Simulation summary

* tetragonal Ca2 Ge4 Pd1 Pt3 (P4̄m2): DFT (r2SCAN) volume-specific absorption cross-section σ_abs/V of a small sphere in H₂O (400–700 nm) 31 μm²/μm³, volume-specific absorption cross-section σ_abs/V of a small sphere in H₂O (700–1350 nm) 4.2 μm²/μm³
* cubic Au1 Rh2 Se4 (Fd3̄m), Au-197 Moessbauer spectrometry: DFT (r2SCAN) quadrupole splitting ΔEQ of Au 0.00 mm/s
* cubic Cu1 Pd2 Sn1 (Fm3̄m): DFT (r2SCAN) bare Drude plasma energy 7.78 eV, ħω of the lowest plasmon 12.68 eV, −ε′/ε″ (633 nm) 0.83, αs (opaque sample) 28 %, daylight transmission at 10 nm thickness 51 %, average interband dielectric loss factor ε″ over the 800–2500 nm band 3.7
* K3AgSe4 (Immm): r²SCAN+rVV10 average volume per atom 30.8 Å³/atom